Simulation summary

[transition-state theory on HSE06-D3(BJ)//r2SCAN+rVV10] (001) facet of SnF₄, ligand transfer F* + BCl3 → Cl* + BFCl2, which hands Cl to a top Sn atom (originally bonded to 6 F; already with 1 Cl in place of as many F), lateral cell area of 1.65 nm² (remark: r2SCAN+rVV10 missed its lab check on barriers; the products lie above the transition state): log10 of the pseudo-first-order rate constant in s⁻¹ per free site, from the gas at 1 Torr and 150 °C = -7.9, log10 of the pseudo-first-order rate constant in s⁻¹ per free site, from the gas at 1 Torr and 250 °C = -6.3, log10 of the pseudo-first-order rate constant in s⁻¹ per free site, from the gas at 1 Torr and 350 °C = -5.2, log10 of the kinetic constant in s⁻¹ for the adsorbed molecule passing over the barrier at 150 °C = 0.0, log10 of the kinetic constant in s⁻¹ for the adsorbed molecule passing over the barrier at 250 °C = 2.0, log10 of the kinetic constant in s⁻¹ for the adsorbed molecule passing over the barrier at 350 °C = 3.5
[transition-state theory on HSE06//r2SCAN+rVV10 with r2SCAN+rVV10's prefactor] individual gallium adatom on the surface of monolayer 1T-HfS₂ (remark: the same calculation in r2SCAN+rVV10 missed its lab check on barriers; the program warned about an electronic state; may depend on the cell and k-mesh): jump rate per path along the easiest diffusion direction at 25 °C = 1.9e+10 s⁻¹, jump rate per path along the easiest diffusion direction at 100 °C = 4.7e+10 s⁻¹
[hybrid DFT (HSE06)] interstitial H in amorphous In-Sn-Zn oxide (In:Sn:Zn = 3:1:2), mean over 3 sites with 1 In + 1 Sn around the site, Fermi level at the conduction band minimum, against ½H2 (remark: a learned potential made the glass; not checked against measurements): formation energy E_form at net charge -1, using only hydride-type structures at net charge -1 = 1.36 eV
[BEEF-vdW on rescaled rev-vdW-DF2 geometries] Ni substituting for one N atom in the first atomic plane of the N-terminated (10-11) surface of TaN in the ε phase (remark: the same calculation in rev-vdW-DF2 missed its lab check on pure metals): substitution energy (Ni taken from ferromagnetic solid Ni, N returned to gaseous NH3 minus 3/2 H2) = 1.99 eV, energy of segregation from the corresponding site 4.8 Å deep to this site (negative if favorable) = -3.37 eV
[LC-ωPBE-D3(BJ)/SMD//B3LYP-D4] HF attack on a Si(OSiH₃)₂(OH)-OH cluster representing SiO₂ with Si–O bond rupture in aqueous medium, 1 M etchant, 3 more waters treated explicitly, associative channel (remark: this method missed its lab check): ΔG(TS2, 3 H transfers) vs. separated reactants at 25 °C = 51.1 kJ/mol, Gibbs energy ΔG at 25 °C of the third intermediate (an adduct) referenced to infinitely separated reactants = 26.5 kJ/mol
[DFT-PBEsol] Cl diffusion along the Σ17 (410)[001] symmetric tilt grain boundary in fcc Cu (remark: the same calculation in r2SCAN missed its lab check; may depend on the cell's width): [001] diffusion activation energy, migration plus any defect formation = 1.16 eV, activation energy difference relative to bulk diffusion, along the easiest direction = -0.44 eV, lowest grain-boundary diffusion activation energy relative to bulk, including the segregation energy = -1.79 eV
[LAK with a full core hole on r2SCAN geometries] amorphous In-Ga-Zn oxide (In:Ga:Zn = 3:1:1), O atom (neighbours Ga at 1.87 Å (which has 5 O), In at 2.03 Å (5 O), In at 2.03 Å (6 O)), defect-free, quenched sample 7, 1 eV broadening, energy scale calibrated to ZnO's measured peak (remark: not checked against measurements; a learned potential made the glass): O K-edge XANES peak height (absolute cross section, peak 1 of 4) = 0.71 Mb, σ_peak (O K-edge, 2nd of 4 peaks) = 0.62 Mb, photoabsorption cross-section σ at the 3rd of 4 O K-edge peaks = 0.83 Mb, peak absorption cross section σ_peak at the oxygen K edge (4th peak out of 4) = 0.37 Mb
[DFT (r2SCAN)] wurtzite GaN, F dopant on a N site next to a Sc dopant on a Ga site, total magnetic moment 0 μB for q = +2 and 1 μB for q = +1 (remark: one charge is never the lowest (negative U); one vibration describes it poorly; from an extrapolated curve; such values missed their lab check): dimensionless Huang–Rhys coupling constant S for the defect relaxing in charge state +1 from its charge +2 geometry = 37